{"compound": "gas-phase conversion of In(CH3)3 to In(CH3CH2O)(CH3)2 via protonolysis by CH3CH2OH with release of CH4", "method": "PBE0-D3(BJ)//ωB97X-D3(BJ)", "remark": "the same calculation in ωB97M-V missed its lab check on activation energies", "enthalpy barrier at 298 K with respect to the free reactants on the singlet potential energy surface [kJ/mol]": 23.6}
{"compound": "the gas-phase protolysis SiCl4 + PH3 → PH2SiCl3 + HCl", "method": "CCSD(T)//ωB97X-D3(BJ)", "remark": "the same calculation in ωB97M-V missed its lab check on activation energies", "enthalpy barrier at 298 K with respect to the free reactants on the singlet potential energy surface [kJ/mol]": 185.4}
{"compound": "gas-phase conversion of Ga(C2H5)2(NH2) to Ga(C2H5)(NH2)2 via protonolysis by NH3 with release of C2H6", "method": "r²SCAN-D4//ωB97X-D3(BJ)", "remark": "the same calculation in ωB97M-V missed its lab check on activation energies", "enthalpy barrier at 298 K with respect to the free reactants on the singlet potential energy surface [kJ/mol]": 72.5}
{"compound": "the gas-phase oxidative addition Cu(acac) + CH3CH2I → Cu(C2H5)(acac)I", "system": "acac: acetylacetonate", "method": "r²SCAN-D4//ωB97X-D3(BJ)", "remark": "the same calculation in ωB97M-V missed its lab check on activation energies; backside and radical paths weren't searched", "enthalpy barrier at 298 K with respect to the free reactants on the singlet potential energy surface [kJ/mol]": -81.7}
{"compound": "the gas-phase ligand exchange Mo((CH3)3CN)2Cl2 + SiH3N(CH3)2 → Mo((CH3)3CN)2(N(CH3)2)Cl + SiH3Cl", "method": "PBE0-D3(BJ)//ωB97X-D3(BJ)", "remark": "not checked against measurements", "enthalpy barrier at 298 K with respect to the free reactants on the singlet potential energy surface [kJ/mol]": 9.8}
{"compound": "gas-phase silylation Rh(MeCp)(chd) + SiH4 → Rh(SiH3)(chd) + MeCpH", "system": "MeCpH: 1-methylcyclopentadiene, chd: 1,3-cyclohexadiene", "method": "ωB97M-V//ωB97X-D3(BJ)", "remark": "not checked against measurements; the saddle lies below the separated products; part of the path wasn't followed, so the barrier may be higher; a far lower saddle may exist", "enthalpy barrier at 298 K with respect to the free reactants on the singlet potential energy surface [kJ/mol]": 129.6}
{"compound": "gas-phase reaction Bi(iPr)3 → BiH(iPr)2 + propene", "method": "PBE0-D3(BJ)//ωB97M-V", "remark": "not checked against measurements", "one-step activation enthalpy at 298 K [kJ/mol]": 210.0}
{"compound": "the gas-phase ligand exchange Cu(P(CH3)3)(acac) + AlCl3 → Cu(P(CH3)3)Cl + Al(acac)Cl2", "system": "acac: acetylacetonate", "method": "PW6B95-D3(BJ)//ωB97X-D3(BJ)", "remark": "not checked against measurements; a lower saddle may exist", "enthalpy barrier at 298 K with respect to the free reactants on the singlet potential energy surface [kJ/mol]": -176.1}
{"compound": "oxidative addition reaction CuI + CH4 → CuH(CH3)I in the gas phase", "method": "PW6B95-D3(BJ)//ωB97X-D3(BJ)", "remark": "the same calculation in ωB97M-V missed its lab check on activation energies", "activation enthalpy ΔH‡ at 298 K for the triplet pathway from isolated reactants [kJ/mol]": 346.7}
{"compound": "vapor-phase conversion of CrO2Cl2 and SiH3 into CrO2Cl and SiH3Cl by an abstraction mechanism", "method": "ωB97M-V//ωB97X-D3(BJ)", "remark": "this method missed its lab check on activation energies", "ΔH‡(298 K) relative to separated reactants on the doublet surface [kJ/mol]": -7.8}
{"compound": "gas-phase conversion of Si(OCH3)2(OH)2 to Si(OCH3)(OH)3 via protonolysis by H2O with release of CH3OH", "method": "ωB97M-V//ωB97X-D3(BJ)", "remark": "this method missed its lab check on activation energies", "enthalpy barrier at 298 K with respect to the free reactants on the singlet potential energy surface [kJ/mol]": 73.6}
{"compound": "vapor-phase conversion of Pt(CH3)2(CO)2 and CH3 into Pt(CH2)(CH3)(CO)2 and CH4 by an abstraction mechanism", "method": "ωB97M-V//ωB97X-D3(BJ)", "remark": "this method missed its lab check on activation energies", "ΔH‡(298 K) relative to separated reactants on the doublet surface [kJ/mol]": 46.7}